Calculations on CCHC(O)CHC on Rh(211) with r²SCAN+rVV10//rev-vdW-DF2 (remark: the same calculation in rev-vdW-DF2 missed its lab check; the slab's lower magnetic state isn't used) yield a formation energy (against CH4(g), H2O(g) and H2(g)) of 5.86 eV.
Calculations on one excess H2O in molecular or dissociated (2 OH) form in a-InGaZnO (In/Ga/Zn = 5/1/6) (at a site beside a void where it rests at charge 0 as two hydroxyls, with O bonded to Zn at 2.01 Å, Zn at 2.18 Å, In at 2.21 Å, and O bonded to Ga at 2.04 Å, In at 2.35 Å, Zn at 2.38 Å, Fermi level at the conduction band minimum, against water vapour) with DFT-r2SCAN (remark: a learned potential made the glass; not checked against measurements, and a related check on crystals missed; without dispersion; one site in one model; includes a lasting rearrangement of the glass) yield a formation energy (charge 0) of -1.06 eV.
Calculations on CH3C(CH)CH3 adsorbed on Ru(10-15) with RPBE//rev-vdW-DF2 (remark: the same calculation in rev-vdW-DF2 missed its lab check) yield a formation energy (against CH4(g) and H2(g)) of 3.45 eV.
Calculations on aluminum with 2 CH3CH(CH2)CH3 ligands on the Al/Co-terminated CoAl(110) surface with RPBE//rev-vdW-DF2 (remark: the same calculation in rev-vdW-DF2 missed its lab check) yield a formation energy (against Al(s), CH4(g) and H2(g)) of 5.93 eV.
With DFT-r2SCAN, we obtain for interstitial O in amorphous In-Zn oxide (In:Zn = 1:3) (at a site where it rests at charge 0 as a peroxide ion, with O bonded to Zn at 1.98 Å, Zn at 2.04 Å, Zn at 2.42 Å, and O bonded to Zn at 1.98 Å, Zn at 2.04 Å, Fermi level at the conduction band minimum, against ½O2) (remark: a learned potential made the glass; not checked against measurements, and a related check on crystals missed; one site in one model) a formation energy (charge 0) of 0.49 eV and a formation energy (charge -2) of 0.09 eV.
With DFT-HSE06, we obtain for F occupying the oxygen site in amorphous 1:1:2 In-Ga-Zn oxide (on a threefold O site with Ga (1.86, 1.88 Å) and Zn (1.99 Å) neighbors in the defect-free host, Fermi energy at the conduction band edge, with respect to ½F2 and ½O2) (remark: a learned potential made the glass; not checked against measurements; one site in one model) a formation energy (charge +1) of -0.74 eV.
Calculations on F occupying the oxygen site in amorphous 3:2:1 In-Ga-Zn oxide (site-averaged, Fermi level at the conduction band minimum (n-type limit), ½F2 and ½O2 references) with DFT-HSE06 (remark: a learned potential made the glass; not checked against measurements; some of its traps are shallow in r2SCAN, and may ionise in a larger cell) yield a formation energy (charge -1) of 0.60 eV.
With DFT-r2SCAN, we obtain for F interstitial in amorphous In-Ga-Zn-O (In:Ga:Zn = 1:2:1) (at a site where it rests at charge -1 as a fluoride ion, with F bonded to Ga at 2.16 Å, Zn at 2.17 Å, In at 2.31 Å, Fermi level at the conduction band minimum, against ½F2) (remark: a learned potential made the glass; not checked against measurements; one site in one model; includes a lasting rearrangement of the glass) a formation energy (charge -1) of -2.90 eV.
With HISS, we obtain for an O2 molecule at an interstitial site in amorphous InGaZnO with an In:Ga:Zn ratio of 1:3:2 (site beside a cavity, triplet O2 when q = 0, no metal–O bond at either end, n-type limit with E_F at the CBM, vs. O2 gas) (remark: a learned potential made the glass; not checked against measurements, and a related check on crystals missed; without dispersion; one site in one model) a formation energy (charge 0) of 1.04 eV, a formation energy (charge -1) of -0.72 eV and a formation energy (charge -2) of -1.24 eV.
Calculations on Hf(N(CH3)2)3(NH2) adsorbed on Hf/N-terminated HfN(100) with optB88-vdW//rev-vdW-DF2 (remark: the same calculation in rev-vdW-DF2 missed its lab check) yield a formation energy (against Hf(s), CH4(g), NH3(g) and H2(g)) of -0.81 eV.
Calculations on Rh(CH3C(CH2)CH3)Cl2 adsorbed on Al/Rh-terminated RhAl(110) with optB88-vdW//rev-vdW-DF2 (remark: the same calculation in rev-vdW-DF2 missed its lab check; some starts fell apart, so it may be short-lived) yield a formation energy (against Rh(s), CH4(g), HCl(g) and H2(g)) of 0.75 eV.
With DD-PBE0, we obtain for the fluorine-on-oxygen substitutional defect in InGaZnO4 (amorphous, low density, 5.53 g/cm³) (parent site O, CN = 4: Ga 1.90 Å, In 2.25 Å, In 2.25 Å, In 2.32 Å, Fermi level: CBM, references: ½F2, ½O2) (remark: a learned potential made the glass; not checked against measurements; one site in one model; includes a lasting rearrangement of the glass; a lower form of another sort isn't counted) a formation energy (charge -1) of 0.24 eV.
With DFT-HSE06, we obtain for O vacancy near the amorphous HfO2/amorphous In3GaZn2O8 interface (layer: amorphous In3GaZn2O8, distance from interface 1: 6.4 Å, bonded atoms: 1 Ga + 2 In + 1 Zn, Fermi level: VBM of a-In3GaZn2O8, reference: O2 molecules) (remark: one site in one model; not converged with the cell's size; not checked against measurements) a formation energy (charge +1) of 1.51 eV.
With HSE06 (relaxed in HSE06), we obtain for N on O's site in amorphous In-Ga-Zn oxide (In:Ga:Zn = 3:1:1) (at an O site originally bonded to Zn at 2.00 Å, Zn at 2.06 Å, In at 2.12 Å, In at 2.21 Å, Fermi level at the conduction band minimum, against ½N2 and ½O2) (remark: a learned potential made the glass; not checked against measurements, and a related check on crystals missed; one site in one model) a formation energy (charge +1) of 5.28 eV, a formation energy (charge 0) of 4.83 eV and a formation energy (charge -1) of 4.10 eV.
With DFT-r2SCAN, we obtain for self-trapped holes (a peroxide at charge +2) in amorphous In-Zn oxide (In:Zn = 1:5) (on atoms within a few Å of an O site at the top of the valence band, originally bonded to Zn at 1.89 Å, Zn at 1.91 Å, Zn at 1.93 Å, Fermi level at the conduction band minimum, against the perfect film) (remark: a learned potential made the glass; not checked against measurements, and a related check on crystals missed; one site in one model; the holes would rather be in the valence band) a formation energy (charge +2) of 2.78 eV.
With HISS, we obtain for substitutional Cl on the O site in amorphous Ga-Zn-O (Ga:Zn = 5:1) (O site, originally CN = 3 with r(O–Ga) = 1.87, 1.93, 1.95 Å, E_C − E_F = 0, w.r.t. ½Cl2 and ½O2) (remark: a learned potential made the glass; not checked against measurements; one site in one model; includes a lasting rearrangement of the glass) a formation energy (charge +1) of 3.87 eV and a formation energy (charge -1) of 3.30 eV.
With rev-vdW-DF2, we obtain for TiF on Al-terminated gamma-TiAl(110) (remark: this method missed its lab check) a formation energy (against Ti(s), HF(g) and H2(g)) of -1.64 eV.
Calculations on a Si vacancy near the interface of SiO2 on the polar faces of 4H-SiC (1.3 Å into the 4H-SiC from interface 2, the C face, (000-1), of 4H-SiC against SiO2, at a site bonded to 4 C, Fermi level at the VBM of 4H-SiC, against Si) with DFT-HSE06 (remark: one site in one model; the defect moves or rebonds away from this site; not checked against measurements) yield a formation energy (charge +2) of 0.04 eV, a formation energy (charge +1) of 1.23 eV, a formation energy (charge 0) of 3.85 eV, a formation energy (charge -1) of 6.33 eV and a formation energy (charge -2) of 9.82 eV.
Calculations on CCO on Cu(111) with r²SCAN+rVV10//rev-vdW-DF2 (remark: the same calculation in rev-vdW-DF2 missed its lab check) yield a formation energy (against CH4(g), H2O(g) and H2(g)) of 4.00 eV.
With HISS, we obtain for V_O near the GeO2/Ge(001) interface (d = 1.5 Å into a-GeO2 from interface 1, 2 Ge nearest neighbors, E_F − E_V(Ge) = 0, O2-molecule chemical potential) (remark: one site in one model; not checked against measurements) a formation energy (charge 0) of 3.07 eV.
Calculations on interstitial O2 in amorphous Ga-Zn-O (Ga:Zn = 1:1) (void-adjacent site, q = 0 geometry: triplet O2, d(O–Zn) = 2.46 Å, no metal bond on the second O, E_F = E_CBM, referenced to gas-phase O2) with DFT-HSE06 (remark: a learned potential made the glass; not checked against measurements, and a related check on crystals missed; without dispersion; one site in one model) yield a formation energy (charge 0) of 0.82 eV, a formation energy (charge -1) of 0.16 eV and a formation energy (charge -2) of -0.80 eV.
Calculations on CC(CF3)O on Ir(111) with rev-vdW-DF2 (remark: this method missed its lab check) yield a formation energy (against CH4(g), H2O(g), HF(g) and H2(g)) of 5.14 eV.
With RPBE//rev-vdW-DF2, we obtain for Al(N(CH3)2)Cl bound to the mixed Al–Ni termination of NiAl(110) (remark: the same calculation in rev-vdW-DF2 missed its lab check) a formation energy (against Al(s), CH4(g), NH3(g), HCl(g) and H2(g)) of 0.06 eV.
Calculations on interstitial H in the SiO2/Si(110) interface region (0.0 Å into the Si from interface 2, bonded to 1 O at charge +1, bonded to 1 Si at charge -1, Fermi level at the VBM of Si, against H2 molecules) with DFT-r2SCAN (remark: one site in one model; not checked against measurements) yield a formation energy (charge -1) of 1.74 eV.